cesium yttrium thallium telluride (CsY2TlTe4) (space group P-6m2, no. 187), +2.4% biaxial strain in the (0001) plane, other dimensions held / HSE12 / calculated band gap: 2.06 eV
intermetallic FeCo3Pd (space group P1, no. 1), Cm order / hybrid DFT (HSE06) / calculated band gap: 0.00 eV
intermetallic Sc8Ru6CoRh (space group Cmmm, no. 65) / DFT (r2SCAN) / calculated band gap: 0.00 eV
intermetallic YIrIn (space group C2/m, no. 12), on the lattice of YCoIn / vdW-DF-cx / calculated band gap: 0.00 eV
Sn4GeTe5 (space group I4), +3% biaxial strain in the (001) plane, other dimensions held / DFT-PBEsol / calculated band gap: 0.31 eV
cobalt silver antimonide (Co2AgSb4) (space group R-3m, no. 166) / OFR2 / calculated band gap: 0.00 eV
Ba3SrNb2O9 (space group P-3m1), +2.4% uniaxial strain along [11-20], other dimensions held / MS-PBEl / calculated band gap: 3.21 eV
intermetallic RuRhNiCo (space group Cmm2, no. 35) / hybrid DFT (HSE06) (remark: doubtful: the cell isn't fully relaxed) / calculated band gap: 0.00 eV
intermetallic Fe7Rh3PdNi3 (space group P4mm, no. 99) / HISS / calculated band gap: 0.00 eV
Ge3S2Te4 (space group P3m1), -1% biaxial strain in the (0001) plane / hybrid DFT (HSE06) / calculated band gap: 0.00 eV
AlIn3N2Sb2 (space group Pmm2, no. 25) / SCAN / calculated band gap: 0.00 eV
C6H6N2OS2 (space group P21), at 0.5 GPa / DD-PBE0 / calculated band gap: 3.70 eV
tantalum niobium molybdenum carbide (TaNb4MoC3) (space group Cm, no. 8) / hybrid DFT (HSE06) / calculated band gap: 0.00 eV
Sc2YSe (space group R3m) / DFT-PBEsol / calculated band gap: 0.00 eV
intermetallic Ba2Pt3CuSn4 (space group P-4m2, no. 115), +3% uniaxial strain along [001] / HISS+SOC / calculated band gap: 0.00 eV
sodium zinc arsenate (space group I-4, no. 82) / MVS / calculated band gap: 3.96 eV